compound, symmetry, functional, volume [Å³/atom]
trigonal Ca3NiSi6, "P-3m1, No. 164", DFT (PBEsol), 20.0
rhombohedral IrS3Sc, "R-3, No. 148", r²SCAN+rVV10, 19.4
rhombohedral MnRu3Si4, "R3, No. 146", DFT (PBEsol), 12.5
orthorhombic Ca3Ir2Ni2O12Sr, "Pnn2, No. 34", DFT (r2SCAN), 11.5
monoclinic Al2BiRh2, "P2_1/m, No. 11", r²SCAN+rVV10, 17.4
trigonal Al4Ga2O7, "P-3, No. 147", DFT (r2SCAN), 10.8
AlSiNSeF2, Cmcm, r²SCAN+rVV10, 14.0
Ru4C, P-3m1, DFT (r2SCAN), 11.9
monoclinic AgBHf2O6, "Pc, No. 7", DFT (r2SCAN), 11.8
cubic CoMg2O4, "Fd-3m, No. 227", r²SCAN+U, 10.3
orthorhombic GeHf2N4, "Imma, No. 74", DFT (r2SCAN), 12.2
monoclinic GeSi2Te5, "P2_1/c, No. 14", r²SCAN+rVV10, 31.9
cubic H6IrLiMg, "F-43m, No. 216", DFT (r2SCAN), 8.0
monoclinic Br5Ga3, "Cc, No. 9", r²SCAN+rVV10, 32.0
trigonal LaMn2N2, "P-3m1, No. 164", DFT (r2SCAN), 13.6
orthorhombic Ag3B3Hf2, "Cmcm, No. 63", DFT (r2SCAN), 13.4